Calculated properties

one Mn adatom on unsupported graphene with a divacancy whose 4 edge carbons are replaced in alternation by N and O | r2SCAN+rVV10 (remark: this method missed its lab check) | binding strength at the deepest site, measured from the isolated atom (positive if bound): 3.13 eV | transition-state energy for penetration relative to the free atom: -2.88 eV | energy change on moving one Mn atom from the bulk to its most stable site: 0.33 eV | energy of the penetration transition state referenced to bulk Mn: 0.57 eV | most favorable site energy, adatom on the perfect sheet as reference: -2.71 eV | transition-state energy for passing through the sheet, relative to an adatom on the pristine sheet: -2.47 eV
bare Si(100) in the p(2×2) buckled-dimer reconstruction, N atom (bonded to 2 C and Zr, and to Si of the surface; one of 2 alike) of intact adsorbed ZrCp(NMe2)3, adsorbed at an areal density of 0.85/nm² | r2SCAN ΔSCF on r2SCAN+rVV10 geometries (remark: its lab check passed, but had no case like this; partly dissociated, with a bond stretched by over 18%) | N 1s BE (vs. E<sub>vac</sub> of the adsorbate-free surface, one-point calibration to experiment): 404.34 eV
bare Mo(110), surface Mo atom (bonded to 10 Mo, and to 2 O and Ru of the adsorbate; 0.2 Å above the adsorbate-free surface's top heavy atom) beside reacted RuO4 (split into ORu (on Mo) and 3 × O (on Mo)), coverage 0.89 per nm² | r2SCAN ΔSCF on r2SCAN+rVV10 geometries (remark: its lab check passed, but had no case like this; other products may be lower) | Mo 3d5/2 binding energy (referenced to the Fermi level, calibrated to one measured line): 228.22 eV | Mo 3d5/2 relative binding energy (substrate line set to zero): 0.32 eV | Mo 3d5/2 BE shift from the substrate line (initial-state part only): 0.47 eV | final-state contribution to the Mo 3d5/2 core-level shift relative to the substrate peak: -0.15 eV
bare amorphous InGaZnO<sub>4</sub> substrate, F atom (bonded to Ga of the surface; F-surface Ga 1.74 Å) of reacted XeF2 (split into Xe (on Zn) and 2 × F (on Ga)), adsorbed at an areal density of 0.86/nm² | r2SCAN ΔSCF on r2SCAN+rVV10 geometries (remark: not checked against measurements; one small patch, and a learned potential made the glass; other products may be lower) | ΔE<sub>B</sub>(F 1s) relative to Xe-bonded F in XeF<sub>2</sub> gas: -1.13 eV | initial-state term of ΔE<sub>B</sub>(F 1s) relative to F attached to Xe in XeF<sub>2</sub> gas: -0.70 eV | final-state term of ΔBE(F 1s) vs. gas-phase XeF<sub>2</sub> (reference F bonded to Xe): -0.43 eV
gas-phase dissociative electron attachment e⁻ + GaMe2(iBu) → GaMe(iBu) + CH3⁻ | ωB97M-V//ωB97X-D3(BJ) (remark: not checked against measurements) | thermodynamic threshold energy at 0 K: 3.18 eV
TiN(111), with a full layer of O in the places of the next N, and H on one O in three, C atom (in C5H9N2, which has no bond to the surface; bonded to H, C and N; one of 2 alike) of reacted 1,3-dimethylimidazol-2-ylidene (turned into C5H9N2 (with H from the slab, with no bond to the surface)), coverage 1.08 per nm² | r2SCAN ΔSCF on r2SCAN+rVV10 geometries (remark: not checked against measurements; an idealized termination; other products may be lower; the hole is probably overscreened in this small cell; a charge-transfer final state, so the main line may lie higher) | core-level C 1s binding-energy shift (relative to C bonded to H, C and N in gaseous IMe, after adding the adsorbate-free surface's work function): -0.78 eV | final-state (screening) part of the C 1s shift (relative to C bonded to H, C and N in gaseous IMe, after adding the adsorbate-free surface's work function): -2.79 eV
4H-SiC, phosphorus at the carbon position paired with a vacancy on the silicon sublattice, at the h site of Si and the k site of C, spin moment 1 μB in charge state 0 and 0 μB in charge state -1 | HSE06 (remark: the same atoms are lower as another defect; the spin is unsure; it has rearranged away from the named sites; one charge would lose its carrier to a band; such energies were too low in their lab check) | vertical excitation energy from the defect level to the CBM, initial charge state -1: 1.90 eV | vertical emission energy for radiative capture of a hole by the defect in charge state -1: 1.24 eV
SiFI2(ads) → SiI2(ads) + F(ads) on Si-terminated tetragonal MoSi2(112) | harmonic transition-state theory on r2SCAN+rVV10//rev-vdW-DF2 (remark: the same calculation in rev-vdW-DF2 missed its lab check on barriers; a pose with a barely broken bond is lower; only an estimate, as no saddle converged) | log10 of the backward rate constant in site⁻¹ s⁻¹ at 300 °C and unit coverages: 5.2